We ran PBEsol (partly with r²SCAN force constants) + T-matrix and Boltzmann transport on H on the O site (H_O) in β-gallia (No. 12) (threefold (two tetrahedral Ga neighbors) O site, charge +1, no free-carrier scattering, 1e20 defects/cm³, axes b < c < a) (remark: the same calculation in r2SCAN missed its lab check on dopants that give free carriers; the defect's scattering is probably a little low) and found that its lattice thermal conductivity κ_lat in the [100] direction at room temperature is 11.7 W m-1 K-1, its b-axis lattice thermal conductivity κ_lat at room temperature is 19.1 W m-1 K-1 and its lattice thermal conductivity κ_L along c* at room temperature is 15.3 W m-1 K-1.

We ran HISS on Co on the Hf site (Co_Hf) in monoclinic hafnium dioxide (No. 14) (net spin 4 μB at charge -1 and 3 μB at charge -2) (remark: such values missed their lab check) and found that its lattice relaxation energy in charge state -1, starting from the relaxed structure of charge state -2 is 1.05 eV, its Huang–Rhys S of the final charge state -1 after a vertical transition at the geometry of charge state -2 is 22, its effective vibrational energy ħΩ of the charge -1 state along the -1/-2 configuration coordinate is 42 meV, its lattice relaxation energy in charge state -2, starting from the relaxed structure of charge state -1 is 1.10 eV, its Huang–Rhys S of the final charge state -2 after a vertical transition at the geometry of charge state -1 is 24 and its effective vibrational energy ħΩ of the charge -2 state along the -1/-2 configuration coordinate is 40 meV.

When a free-standing rock-salt (Fm-3m) AlN(110) slab with 3 cation layers (bare) is calculated with LDA on r²SCAN+rVV10 geometries (remark: not checked against measurements), the energy of the crystal that it was cut from relative to the bulk wurtzite (P63mc) phase is 188.1 meV per cation.

When the reaction O-H* + MoF6 → O-MoF5* + HF at a full inhibitor layer of acetic acid (bound by AcOH + OH* → C2H3O2* + H2O; 3.4 per nm²) on a-SiO₂ with a surface OH coverage of 4.1 per nm² (1.45 nm² cell, gas at 10 Pa) is calculated with transition-state theory on HSE06-D3(BJ)//r²SCAN+rVV10 (remark: not checked against measurements; one patch of a glass that a learned potential made; the slab has a lower form; with estimated vibrations), the log10 of the net rate per site in s⁻¹ at 250 °C, for this reaction in the absence of competing ones is -19.7, the log10 of the net rate per site in s⁻¹ at 400 °C, for this reaction in the absence of competing ones is -15.6 and the log10 of the net rate per site in s⁻¹ at 550 °C, for this reaction in the absence of competing ones is -13.0.

When the reaction [C6H5N]H* + AlMe3 → [C6H5N]AlMe2* + CH4 (AlMe3 = trimethylaluminium) at a full inhibitor layer of aniline (bound by aniline + OH* → C6H6N* + H2O; 4.5 per nm²), less one molecule per cell, on a-Al₂O₃ with a surface OH coverage of 7.2 per nm² (1.11 nm² cell) is calculated with r²SCAN+rVV10 (remark: one patch of a glass that a learned potential made; the slab has a lower form), the d_TS(H–C), reacting atoms is 1.46 Å, the d_TS(Al–N), reacting atoms is 1.99 Å, the d_TS(N–H), reacting atoms is 1.29 Å and the d_TS(Al–C), reacting atoms is 2.13 Å.

When IrCp adsorbed on Si-terminated IrSi(011) (axes b < a < c) is calculated with RPBE//rev-vdW-DF2 (remark: the same calculation in rev-vdW-DF2 missed its lab check), the formation energy, ΔE_form, using solid Ir, CH₄ gas and H₂ gas as references is 5.71 eV.

We ran HSE06 on B in an interstitial position (Bᵢ) in LiNbO3-type lithium metatantalate (remark: a lower state may be missing; the host's gap is unsure; this method missed its lab check) and found that its ε(+3/+1) − E_v is 4.78 eV, its E_c − ε(+3/+1) is 0.70 eV, its ε(+1/-1) − E_v is 5.09 eV and its E_c − ε(+1/-1) is 0.40 eV.

When the reaction RhCl(PF3)2* → RhCl(PF3)* + PF3* on Rh(111) is calculated with harmonic transition-state theory on RPBE//rev-vdW-DF2 (remark: it probably has a faster way to split), the log10 of the forward rate constant in s⁻¹ at 200 °C is 12.3, the log10 of the forward rate constant in s⁻¹ at 300 °C is 12.5, the log10 of the forward rate constant in s⁻¹ at 400 °C is 12.6, the log₁₀(k_−1/s⁻¹), reverse step, per site with θ = 1 for each reacting adsorbate, T = 300 °C is 8.3 and the log10 of the reactive sticking coefficient at 300 °C is 0.0.

We ran HSE06 on r²SCAN+rVV10 geometries on rock salt GaN with Mg on 16.7% of the cation sites and Nb on 8.33% of the cation sites (stress-free, one quasi-random Ga36Mg8Nb4N48 cell) (remark: not checked against measurements) and found that its valence-band maximum relative to that of the wurtzite phase, aligned at the anions is -0.03 eV and its LUMO level relative to the wurtzite phase's LUMO, aligned at the anions is -0.21 eV.

When polar orthorhombic (Pca21) ZrO2 with Al on 3.12% of the cation sites, Sc on 3.12% of the cation sites and compensating vacancies on 1.56% of the O sites (stress-free, one quasi-random Zr30AlScO63 cell, single domain, axis 1 the long one and 3 along the polarization as counted from fluorite) is calculated with HSE06 (remark: not checked against measurements), the e33 is -1.19 C m⁻², the e31 is -1.84 C m⁻², the e32 is -1.65 C m⁻², the e15 is -0.29 C m⁻² and the e24 is 0.74 C m⁻².

When an isolated pair of neutral Al and W atoms (lowest electronic state found, spin-unrestricted) is calculated with scalar-relativistic r²SCAN, the mean-square total spin ⟨S²⟩ at a distance of 0.25 Å is 0.77, the mean-square total spin ⟨S²⟩ at a distance of 0.3 Å is 0.76, the mean-square total spin ⟨S²⟩ at a distance of 0.35 Å is 0.76, the mean-square total spin ⟨S²⟩ at a distance of 0.4 Å is 0.76, the mean-square total spin ⟨S²⟩ at a distance of 0.45 Å is 0.75 and the mean-square total spin ⟨S²⟩ at a distance of 0.5 Å is 1.12.

We ran r²SCAN+rVV10 on a polar Pca2_1 Hf₀.₅Zr₀.₅O₂(001) slab between the (110) faces of two molybdenum electrodes shorted together (8 cation planes thick, ordered alloy, bcc Mo strained to fit the film, abrupt single-domain model, polarization counted from cubic fluorite, with 1/2 O added and 1/2 H added for each outermost cation at its top interface, polarized away from the top interface, at the interface that the polarization points away from) (remark: not checked against measurements) and found that its areal density of contacts between zirconium in the film and molybdenum in the electrode is 10.1 per nm², its min. contact length (film Zr to electrode Mo) is 3.15 Å, its mean separation of film Zr and electrode Mo atoms in contact across the interface is 3.53 Å, its areal density of contacts between hafnium in the film and molybdenum in the electrode is 10.1 per nm², its min. contact length (film Hf to electrode Mo) is 3.16 Å and its mean separation of film Hf and electrode Mo atoms in contact across the interface is 3.47 Å.

When Ag diffusion by exchange with a vacancy in titanium monocarbide (TiC) (No. 225) (on C's site, paired with a vacancy of C) is calculated with optB86b-vdW on r²SCAN geometries (remark: not checked against measurements), the vacancy–solute binding energy, positive for attraction is 0.12 eV.

We ran LAK on r²SCAN geometries on an O atom (bonded to 2 In, 1 Ga and 1 Zn; 3.73 Å from the defect) at interstitial H (charge -1; as a hydroxyl; nearest metals In at 2.5 Å, Ga at 2.6 Å, In at 2.8 Å, In at 2.8 Å and Zn at 2.9 Å) in low-density a-InGaZnO₄ (ρ = 5.53 g/cm³) (remark: such values missed their lab check; a learned potential made the glass; it may ionize in a larger cell; metals trap two of the electrons, and in HSE06 such forms are almost never as stable as charge +1) and found that its ¹⁷O quadrupole coupling constant (C_Q) is 4.59 MHz.

When a free-standing (11-20) film of 10 cation layers cut from wurtzite (P63mc) ZnO (with 1 H2O taken up on each face per 29 Å² cell) is calculated with r²SCAN+rVV10 (remark: not checked against measurements; sensitive to the arrangement of H; the k-mesh can miss a band edge), the depth of the bulk conduction band minimum below the mean vacuum level of the two faces is 5.16 eV.

When SiH₄ on a clean germanium (100) surface, p(2×2) reconstruction with asymmetric (buckled) dimers (coverage 0.78 per nm², intact) is calculated with r²SCAN+rVV10, the shortest H-Ge bond length between adsorbate and surface is 2.02 Å and the largest-magnitude change in Si-H bond length on adsorption (signed) is 0.053 Å.

When As on the Sn site (As_Sn) in tetragonal stannous oxide (with the pure elements as reservoirs) is calculated with HSE06 (remark: an unsure finite-size correction; not checked against measurements), the midgap formation energy is 1.53 eV, the ground-state defect charge for E_F − E_V = E_g/2 is 1 e and the ΔE_f(q = +1) with the Fermi energy at the VBM is 1.36 eV.

We ran r²SCAN+rVV10 on MoO2Cl2 adsorbed on a full inhibitor layer of pyridine (bound by pyridine → C5H4N* + H*; 3.8 per nm²) on bare C54-TiSi2(001) (1.57 nm² cell) (remark: it binds more strongly between the inhibitors; the adsorbed precursor is ionized, so this holds only at about one per cell; the slab has a lower form) and found that its closest O···H contact, O of the molecule to H of an inhibitor is 2.16 Å, its height of the precursor's Mo relative to the undisturbed layer's topmost non-H atom is 0.4 Å and its total Bader charge of the adsorbed molecule is -0.84 e.

When L12 Pt3Ga (Pm-3m) (r2SCAN structure) is calculated with HSE06 + Boltzmann transport with a constant mean free path (remark: not checked against measurements; the lattice has imaginary phonons at 295 K in one or more functionals), the transverse orbital magnetoresistance ratio averaged over three axes for field times mean free path of 100 T nm is 0.71 %, the transverse orbital magnetoresistance ratio averaged over three axes for field times mean free path of 1000 T nm is 30 %, the orbital magnetoresistance with field parallel to current (average of three axes, B times mean free path = 100 T nm) is 0.54 % and the orbital magnetoresistance with field parallel to current (average of three axes, B times mean free path = 1000 T nm) is 25 %.

We ran r²SCAN+rVV10 on the reaction MoO2Br2 → MoO2Br* + Br* on bare Co(0001) (0.84 nm² cell) (remark: this method missed its lab check on barriers) and found that its transition-state level, with the zero of energy at the separated reactants is -3.04 eV.

When Cr on the B site (Cr_B) in boron nitride (BN) (No. 216) (charge +1, 2 unpaired electrons, no free-carrier scattering, 1e20 defects/cm³) is calculated with PBEsol (partly with r²SCAN force constants) + T-matrix and Boltzmann transport (remark: the same calculation in r2SCAN missed its lab check on dopants that give free carriers; leaves out scattering by the defect's spin or reorientation; from a small supercell, whose images affect the defect strongly), the LTC at room temperature with the defect modelled solely by its mass difference ΔM is 400 W m-1 K-1.

When MgAl₂ intermetallic (No. 141) (r2SCAN structure) is calculated with LAK + Boltzmann transport with a constant relaxation time (remark: the same calculation in r2SCAN missed its lab check on Hall coefficients for a constant mean free path), the ordinary R_H at 295 K (H ∥ a, low-field limit, negative if electron-like) is 0.064 ×10⁻¹⁰ m³/C, the R_H (ordinary, B → 0, B ∥ c, T = 295 K, negative if electron-like) is -0.091 ×10⁻¹⁰ m³/C and the ordinary R_H at 295 K (low-field limit, directional average, negative if electron-like) is 0.012 ×10⁻¹⁰ m³/C.

When an O atom (bonded to 1 In and 2 Ga at 1.89 to 2.03 Å) in amorphous InGaO_x (In/Ga = 1/1) (defect-free, quenched sample 3) is calculated with r²SCAN with semicore states (remark: such values missed their lab check; a learned potential made the glass), the ¹⁷O quadrupole coupling constant (C_Q) is 6.32 MHz.

We ran HSE06 on r²SCAN geometries on a Zn atom (bonded to 4 O; 3.54 Å from the defect) at an O vacancy (charge 0; the missing O was bonded to 1 In, 1 Ga and 2 Zn; nearest metals Ga at 1.5 Å, Zn at 1.5 Å, Zn at 2.3 Å, In at 2.7 Å and Ga at 3.4 Å) in amorphous In-Ga-Zn oxide (In:Ga:Zn = 1:3:2) (remark: such values missed their lab check; a learned potential made the glass) and found that its nuclear quadrupole coupling constant C_Q of ⁶⁷Zn is 18.8 MHz.

We ran r2SCAN on V_N in the a-HfO₂/TaN(001) stack (two TaN(001) electrodes, O excess of 4.8 nm⁻²) (4.4 Å inside the electrode from interface 1, at a site bonded to 6 Ta, 8.0×10¹³ per cm²) (remark: one site in one model; only its sign was checked against measurements) and found that its ΔSBH for electrons (positive = increase in effective work function) is -0.02 eV.

When the reaction Ta((CH3)3CN)(N(CH3)2)2(NH)* → Ta((CH3)3CN)(N(CH3)2)2N* + H* on N-terminated ε-TaN(10-11) is calculated with harmonic transition-state theory on rev-vdW-DF2 (remark: this method missed its lab check on barriers), the log10 of the forward rate constant in s⁻¹ at 200 °C is 4.6, the log10 of the forward rate constant in s⁻¹ at 300 °C is 5.9, the log10 of the forward rate constant in s⁻¹ at 400 °C is 6.8 and the log₁₀(k_−1/s⁻¹), reverse step, per site with θ = 1 for each reacting adsorbate, T = 300 °C is -3.7.

We ran harmonic transition-state theory on r²SCAN+rVV10//rev-vdW-DF2 on the elementary step CCHCHCHCCHC* + * → CCHCHCHC* + CHC* on Ni(111) (remark: the same calculation in rev-vdW-DF2 missed its lab check on barriers) and found that its log10 of the forward rate constant in s⁻¹ at 200 °C is 3.4, its log10 of the forward rate constant in s⁻¹ at 300 °C is 5.2, its log10 of the forward rate constant in s⁻¹ at 400 °C is 6.5 and its log₁₀(k_−1/s⁻¹), reverse step, per site with θ = 1 for each reacting adsorbate, T = 300 °C is 3.1.

We ran harmonic transition-state theory on optB88-vdW//rev-vdW-DF2 on SiH₂Cl₂_ad → SiH₂Cl_ad + Cl_ad on the (010) facet of ScSi terminated by both Sc and Si (axis lengths c < a < b) (remark: the same calculation in rev-vdW-DF2 missed its lab check on barriers; it probably has a faster way to split; no saddle was found on the path) and found that its log10 of the forward rate constant in s⁻¹ at 200 °C is 13.0, its log10 of the forward rate constant in s⁻¹ at 300 °C is 13.1, its log10 of the forward rate constant in s⁻¹ at 400 °C is 13.1 and its log10 of the reactive sticking coefficient at 300 °C is 0.0.

We ran ωB97M-V//ωB97X-D3(BJ) on gaseous MoH(CO) (name: carbonylhydridomolybdenum) (remark: a ground state's spin is unsure) and found that its anion energy change on optimisation from the neutral molecule's geometry is -0.22 eV.

We ran RPBE//r²SCAN+rVV10 on the reaction Sn* + 4 F* + HI(g) → Sn vacancy + SnF3I(g) + HF(g) at a top Sn atom (originally bonded to 6 F) on SnF₄(001) facet (1.65 nm² cell) (remark: r2SCAN+rVV10 missed its lab check on which materials etch) and found that its total reaction energy per atom removed is 0.74 eV.

When an In atom (neighbours O at 2.10, 2.14, 2.16 and 2.17 Å; nearest metal Ga at 2.98 Å; 1.85 Å from the defect) at an O vacancy (charge +1; the missing O was bonded to 1 In and 2 Ga; nearest metals Ga at 1.7 Å, In at 1.8 Å, Ga at 2.8 Å, Zn at 3.3 Å and Ga at 3.4 Å) in amorphous InGaZnO_x (In/Ga/Zn molar ratio 1/2/1) is calculated with LAK on r²SCAN geometries (remark: a learned potential made the glass; this form is never the stable one in HSE06), the s-like net spin within the atom's PAW radius is 0.078 electrons, the atomic p spin population (PAW sphere) is 0.064 electrons and the d component of the site-projected spin magnetisation (PAW sphere) is 0.006 electrons.

When the reaction BH₃(PH₃)(g) → BH₃(g) + PH₃(g) is calculated with ωB97M-V//ωB97X-D3(BJ) (remark: not checked against measurements), the BDE(0 K) is 0.90 eV.